{"formula": "amorphous In-Ga-O with In:Ga = 1:2", "case": "Ga atom (bonded to 5 O at 1.86 to 2.06 Å) (the lower in coupling of 2 such), pristine structure from quench run 1", "xc": "HSE06 on r²SCAN geometries", "remark": "such values missed their lab check; a learned potential made the glass", "⁷¹Ga C_Q [MHz]": -22.6}
{"formula": "non-crystalline In–Ga–Zn oxide with [In]:[Ga]:[Zn] = 4:2:3", "case": "Ga atom (bonded to 4 O; 3.74 Å from the defect) at interstitial H (charge -1; as a hydroxyl; nearest metals Zn at 2.6 Å, In at 2.6 Å, In at 2.7 Å, Ga at 2.8 Å and Ga at 3.1 Å)", "xc": "r²SCAN", "remark": "such values missed their lab check; a learned potential made the glass; it may ionize in a larger cell; metals trap two of the electrons, and in HSE06 such forms are almost never as stable as charge +1", "⁷¹Ga C_Q [MHz]": 19.4, "asymmetry parameter η of the electric field gradient tensor": 0.71}
{"formula": "amorphous InGaZnO4 of low density (5.53 g/cm³)", "case": "Ga atom (bonded to 4 O; 3.78 Å from the defect) at an O vacancy (charge +2; the missing O was bonded to 1 In, 1 Ga and 2 Zn; nearest metals Ga at 2.4 Å, In at 2.5 Å, Zn at 2.5 Å, Zn at 2.8 Å and Ga at 3.2 Å)", "xc": "HSE06 on r²SCAN geometries", "remark": "such values missed their lab check; a learned potential made the glass", "⁷¹Ga C_Q [MHz]": 25.8}
{"formula": "non-crystalline In–Ga–Zn oxide with [In]:[Ga]:[Zn] = 1:4:1", "case": "Ga atom (bonded to 5 O; 3.03 Å from the defect) at interstitial H (charge +1; as a hydroxyl; nearest metals In at 2.4 Å, Ga at 2.5 Å, Ga at 2.6 Å, Ga at 2.8 Å and Ga at 3.0 Å)", "xc": "LAK on r²SCAN geometries", "remark": "such values missed their lab check; a learned potential made the glass", "⁷¹Ga C_Q [MHz]": -10.5}
{"formula": "non-crystalline In–Ga–Zn oxide with [In]:[Ga]:[Zn] = 1:3:2", "case": "Ga atom (bonded to 4 O; 3.05 Å from the defect) at an O vacancy (charge 0; the missing O was bonded to 1 In, 1 Ga and 1 Zn; nearest metals Zn at 1.5 Å, Ga at 1.6 Å, In at 2.5 Å, Ga at 3.1 Å and Ga at 3.1 Å)", "xc": "r²SCAN", "remark": "such values missed their lab check; a learned potential made the glass", "⁷¹Ga C_Q [MHz]": 16.9, "asymmetry parameter η of the electric field gradient tensor": 0.48}
{"formula": "non-crystalline In–Ga–Zn oxide with [In]:[Ga]:[Zn] = 1:1:2", "case": "Ga atom (with a share of the trapped electrons; neighbours O at 1.88, 1.92 and 1.92 Å; nearest metal Ga at 2.56 Å; 1.55 Å from the defect) at an O vacancy (charge 0; the missing O was bonded to 1 In and 2 Ga; nearest metals Ga at 1.5 Å, Ga at 1.6 Å, In at 2.3 Å, Zn at 3.1 Å and Ga at 3.4 Å)", "xc": "HSE06 on r²SCAN geometries", "remark": "such values missed their lab check; a learned potential made the glass", "⁷¹Ga C_Q [MHz]": -18.6, "asymmetry parameter η of the electric field gradient tensor": 0.57}
{"formula": "amorphous Ga-Zn-O with Ga:Zn = 5:1", "case": "Ga atom (bonded to 4 O; 3.49 Å from the defect) at an O vacancy holding one H (charge -1; as H on metal; the missing O was bonded to 3 Ga; nearest metals Ga at 1.6 Å, Ga at 1.8 Å, Ga at 2.1 Å, Ga at 3.4 Å and Ga at 3.4 Å)", "xc": "r²SCAN", "remark": "such values missed their lab check; a learned potential made the glass; metals trap two of the electrons, and in HSE06 such forms are almost never as stable as charge +1", "⁷¹Ga C_Q [MHz]": 21.1, "asymmetry parameter η of the electric field gradient tensor": 0.20}
{"formula": "non-crystalline In–Ga–Zn oxide with [In]:[Ga]:[Zn] = 3:2:1", "case": "Ga atom (bonded to 5 O; 3.95 Å from the defect) at interstitial H (charge +1; as a hydroxyl; nearest metals Ga at 2.4 Å, In at 2.6 Å, Zn at 2.6 Å, Ga at 2.8 Å and In at 3.1 Å)", "xc": "r²SCAN", "remark": "such values missed their lab check; a learned potential made the glass", "⁷¹Ga C_Q [MHz]": -12.2, "asymmetry parameter η of the electric field gradient tensor": 0.54}
{"formula": "amorphous In-Ga-Zn oxide (In:Ga:Zn = 4:1:1)", "case": "Ga atom (bonded to 5 O; 3.75 Å from the defect) at an O vacancy (charge +2; the missing O was bonded to 3 In and 1 Ga; nearest metals Ga at 2.1 Å, In at 2.5 Å, In at 2.5 Å, In at 2.6 Å and Zn at 2.8 Å)", "xc": "LAK on r²SCAN geometries", "remark": "such values missed their lab check; a learned potential made the glass", "⁷¹Ga C_Q [MHz]": 7.6}
{"formula": "non-crystalline In–Ga–Zn oxide with [In]:[Ga]:[Zn] = 3:1:1", "case": "Ga atom (bonded to 4 O; 3.21 Å from the defect) at an O vacancy holding one H (charge -1; as H on metal; the missing O was bonded to 2 In and 2 Zn; nearest metals Zn at 2.0 Å, In at 2.3 Å, In at 2.4 Å, Ga at 2.5 Å and Zn at 2.6 Å)", "xc": "LAK on r²SCAN geometries", "remark": "such values missed their lab check; a learned potential made the glass; it may ionize in a larger cell; metals trap two of the electrons, and in HSE06 such forms are almost never as stable as charge +1", "⁷¹Ga C_Q [MHz]": 13.4}
{"formula": "amorphous In-Ga-Zn oxide (In:Ga:Zn = 1:3:6)", "case": "Ga atom (bonded to 4 O; 3.89 Å from the defect) at an O vacancy (charge +2; the missing O was bonded to 1 Ga and 3 Zn; nearest metals Zn at 2.2 Å, Ga at 2.5 Å, Zn at 2.6 Å, Zn at 2.7 Å and Zn at 3.4 Å)", "xc": "HSE06 on r²SCAN geometries", "remark": "such values missed their lab check; a learned potential made the glass", "⁷¹Ga C_Q [MHz]": 17.1}
{"formula": "non-crystalline In–Ga–Zn oxide with [In]:[Ga]:[Zn] = 2:2:1", "case": "Ga atom (bonded to 4 O; 3.68 Å from the defect) at interstitial H (charge +1; as a hydroxyl; nearest metals Zn at 2.3 Å, In at 2.5 Å, Zn at 2.6 Å, In at 2.6 Å and In at 2.8 Å)", "xc": "r²SCAN", "remark": "such values missed their lab check; a learned potential made the glass", "⁷¹Ga C_Q [MHz]": -12.1, "asymmetry parameter η of the electric field gradient tensor": 0.72}